At the r²SCAN level, a Tl dopant on an In site in La<sub>3</sub>In<sub>4</sub>Ge in I4/mcm (1 out of 16) (remark: doubtful: the cells may differ in a second way, such as a distortion that only some of them made, so their differences needn't come from the stated change) shows an average bond length at the dopant site (9 nearest neighbors) of 3.316 Å.

According to r²SCAN, a Pb dopant on a Sb site in La<sub>3</sub>Co<sub>3</sub>Sb in P6<sub>3</sub>/m (1 out of 4) has an average bond length at the dopant site (9 nearest neighbors) of 3.498 Å and a ΔV/V (per-atom volumes) of 0.999 %.

According to PBEsol, Ti substituting for Ba in Ruddlesden-Popper Ba2ZrO4 in I4/mmm (1 in 10) has an average bond length at the dopant site (9 nearest neighbors) of 2.714 Å and a ΔV/V (per-atom volumes) of -2.818 %.

According to r²SCAN, a Ca dopant on a Rb site in Rb<sub>2</sub>CdSnCl<sub>6</sub> in R-3 (1 out of 8) (remark: doubtful: the result may have an error that comes from the set-up or the analysis) has an average bond length at the dopant site (9 nearest neighbors) of 3.244 Å.